formula & system & method & remark & result \\
\hline
*Hf(NH3)I3 → *Hf(NH3)I2 + *I on the Hf/N-terminated HfN(100) facet & - & harmonic transition-state theory on RPBE//rev-vdW-DF2 & - & log10 of the forward rate constant in s⁻¹ (200 °C) 10.6; log10 of the forward rate constant in s⁻¹ (300 °C) 10.9; log10 of the forward rate constant in s⁻¹ (400 °C) 11.1; log10 of the backward rate constant in s⁻¹ (300 °C, per site at unit coverages) 8.9 \\
Al(CH3)2Cl2* dissociation to Al(CH3)Cl2* + CH3* on NiAl(100)-Al & - & harmonic transition-state theory on r2SCAN+rVV10//rev-vdW-DF2 & the same calculation in rev-vdW-DF2 missed its lab check on barriers; the barrier may be too low, as DFT didn't follow the whole path & log10 of the forward rate constant in s⁻¹ (200 °C) 10.8; log10 of the forward rate constant in s⁻¹ (300 °C) 10.7; log10 of the forward rate constant in s⁻¹ (400 °C) 10.6; log10 of the backward rate constant in s⁻¹ (300 °C, per site at unit coverages) 2.0 \\
the reaction Mo(PhEt)2* → Mo(cyclo[C(CHCH3)CHCHCHCHCH])(PhEt)* + H* on Mo(110) precovered with 4.6 H per nm² & 1.75 nm² cell, PhEt: ethylbenzene & harmonic transition-state theory on r2SCAN+rVV10//rev-vdW-DF2 & the same calculation in rev-vdW-DF2 missed its lab check on clean surfaces' barriers; may be too fast, as any rise to the separated fragments isn't counted & log10 of the forward rate constant in s⁻¹ (200 °C) 10.2; log10 of the forward rate constant in s⁻¹ (300 °C) 10.8; log10 of the forward rate constant in s⁻¹ (400 °C) 11.2 \\
the reaction Al(CH3)ClF* → Al(CH3)F* + Cl* on Al/Ru-terminated RuAl(110) & - & harmonic transition-state theory on r2SCAN+rVV10//rev-vdW-DF2 & the same calculation in rev-vdW-DF2 missed its lab check on barriers; the slab's lower magnetic state isn't used & log10 of the forward rate constant in s⁻¹ (200 °C) 11.4; log10 of the forward rate constant in s⁻¹ (300 °C) 11.6; log10 of the forward rate constant in s⁻¹ (400 °C) 11.8; log10 of the backward rate constant in s⁻¹ (300 °C, per site at unit coverages) 10.9; log10 of the reaction probability per collision from the gas (300 °C) 0.0 \\
the reaction Ru(PhEt)(chd)* → Ru(cyclo[C(CH2CH2)CHCHCHCHCH])(chd)* + H* on Ru(10-15) precovered with 11.8 H per nm² & 1.69 nm² cell, PhEt: ethylbenzene, chd: 1,3-cyclohexadiene & harmonic transition-state theory on RPBE//rev-vdW-DF2 & an adsorbate's ring lies on the surface, and has nearly left its metal; may be too fast, as any rise to the separated fragments isn't counted & log10 of the forward rate constant in s⁻¹ (200 °C) 1.9; log10 of the forward rate constant in s⁻¹ (300 °C) 3.7; log10 of the forward rate constant in s⁻¹ (400 °C) 5.0 \\
the reaction RhCl(PF3)2* + B* → Rh(PF3)2* + BCl* on Rh(111) precovered with 23.5 B per nm² & 1.57 nm² cell & harmonic transition-state theory on rev-vdW-DF2 & this method missed its lab check on clean surfaces' barriers; the surface itself rearranges; a bond is so stretched that an adsorbate may be little more than its pieces; the layer rearranges into a higher form than its reference, and a lower one may exist; it may split as it lands; the layer has a lower arrangement that the search missed; the barrier may be far too high, as the path may not begin at the reactant's lowest pose; the search may have missed a lower arrangement of the layer; may be too fast, as any rise to the separated fragments isn't counted & log10 of the forward rate constant in s⁻¹ (200 °C, per site at unit coverages) -1.4; log10 of the forward rate constant in s⁻¹ (300 °C, per site at unit coverages) 1.1; log10 of the forward rate constant in s⁻¹ (400 °C, per site at unit coverages) 2.8 \\
BF* dissociation to B* and F* on the Ir(100) surface & - & harmonic transition-state theory on r2SCAN+rVV10//rev-vdW-DF2 & the same calculation in rev-vdW-DF2 missed its lab check on barriers & log10 of the forward rate constant in s⁻¹ (200 °C) -8.2; log10 of the forward rate constant in s⁻¹ (300 °C) -4.6; log10 of the forward rate constant in s⁻¹ (400 °C) -2.0; log10 of the backward rate constant in s⁻¹ (300 °C, per site at unit coverages) 5.0 \\
reaction Si3H8* → SiH3SiH2* + SiH3* on Ni/Si-terminated NiSi(111) precovered with 1.9 Me-amd per nm² & 1.54 nm² cell, Me-amd: N,N'-dimethylacetamidinate & harmonic transition-state theory on RPBE//rev-vdW-DF2 & the layer rearranges into a higher form than its reference, and a lower one may exist; an adsorbed state may be short-lived; it may split as it lands; the search may have missed a lower arrangement of the layer; the barrier may be far too high, as the top wasn't joined to the reactant; no saddle, as the path falls straight to the products; the reactant is unbound in this method, so this means little & log10 of the forward rate constant in s⁻¹ (200 °C) 2.4; log10 of the forward rate constant in s⁻¹ (300 °C) 4.0; log10 of the forward rate constant in s⁻¹ (400 °C) 5.1 \\